| crystal | space group | theory | result | lab value |
|---|---|---|---|---|
| monoclinic Ce1 K2 Sc1 Se4 | No. 10 | r2SCAN+rVV10 | hole effective mass along the b axis 18 m₀ | - |
| trigonal Ba3 S9 Sn1 U2 | No. 164 | r2SCAN+rVV10 | mh* (ab plane) 6.3 m₀; hole effective mass along the c axis 8.2 m₀ | - |
| monoclinic In2 Te3 | No. 8 | r2SCAN+rVV10 | hole effective mass at 7° from the c axis 0.24 m₀; hole effective mass along the b axis 0.63 m₀; hole effective mass at 7° from the a* axis 2.5 m₀ | In2 Te3 (F-43m): hole mass = 1.23 m_e (300 K) |
| monoclinic Am1 Mg1 O6 Si2 | No. 15 | DFT-r2SCAN | effective mass of holes in a direction inclined at 16° to [101] 44 m₀ | - |
| orthorhombic Cu1 S3 Sm1 Sr1 | No. 62 | DFT-r2SCAN | hole effective mass along the b axis 0.66 m₀; hole effective mass along [100] 1.8 m₀; hole effective mass along the c axis 3.3 m₀ | - |
| NaSbTeS | R3m | r2SCAN+rVV10 | mh* (ab plane) 0.56 m₀; hole effective mass along the c axis 1.6 m₀ | - |
| TlYMo2O8 | P-3m1 | DFT-r2SCAN | mh* (ab plane) 5.0 m₀; hole effective mass along the c axis 0.85 m₀ | - |
| tetragonal Pa1 Rb1 S2 Se1 | No. 123 | r2SCAN+rVV10 | mh* (ab plane) 0.88 m₀; hole effective mass along the c axis 0.33 m₀ | - |
| monoclinic In2 O6 W1 | No. 13 | DFT-r2SCAN | hole effective mass along the b axis 1.2 m₀; effective mass of holes normal to the (100) plane 2.6 m₀; hole effective mass along the c axis 7.5 m₀ | - |
| triclinic S42 Sr17 Ta10 | No. 1 | r2SCAN+rVV10 | effective mass of holes in a direction inclined at 9° to [1−10] 12 m₀; effective mass of holes in a direction inclined at 23° to [11−1] 29 m₀ | - |
| triclinic C14H13N5O2S | No. 2 | r2SCAN+rVV10 | hole effective mass at 15° from the c axis 24 m₀; hole effective mass at 21° from the normal to the ac plane 47 m₀ | - |
| CsKGa2Br8 | R-3 | r2SCAN+rVV10 | mh* (ab plane) 7.8 m₀; hole effective mass along the c axis 8.6 m₀ | - |